First-principles data

(100)-oriented NaMg2AlS4 surface (I-42m), film thickness 15.0 Å by HSE06 → calculated bandgap energy 3.12 eV
Y4Pd2Ag (R-3m), In-on-Pd substitution, 1/8 substitution by r2SCAN → electronic density of states near the Fermi level (within about 0.4 eV) 0.723 states/eV per atom